Task: estimate the r²SCAN+rVV10 result for SiMe2(NMe2)2 adsorbed on fluorinated rutile TiO2(110), with 5.2 terminal F and 5.2 bridging F per nm² (coverage 0.87 per nm², intact) (remark: the gap nearly closes, so it's sensitive to the cell and method; the surface is metastable, as it has a lower form).
Answer: shortest nonbonded distance from adsorbate H to surface Ti 3.31 Å, largest change in Si-N bond length on adsorption 0.024 Å and largest change in Si-C bond length on adsorption -0.018 Å